DFT results

Compound & System & Method & Remark & Pt–V pair migration energy along [1̄01] (Cu sites) [eV] & Pt–V pair migration energy along [12̄1] (Cu sites) [eV] \\
\hline
Pt transport along the coincidence interface of Cu(111) with TaN(0001) of WC type, N-terminated & 4:3 lattice match, 30° rotation, strains of -0.6% and -0.6% in TaN & RPBE & the same calculation in r2SCAN missed its lab check; an idealized interface & 1.23 & 1.23 \\